formula & case & functional & remark & mean bulk-based ionization potential (IP) of the top and bottom surfaces [eV] \\
\hline
freestanding ZrO₂ membrane with (011) faces and 8 cation layers, derived from the monoclinic P21/c polymorph & under -1.5% biaxial strain, clean surfaces & one-shot HSE06 on r2SCAN+rVV10 orbitals and geometries & this method missed its lab check; the k-mesh can miss a band edge & 8.01 \\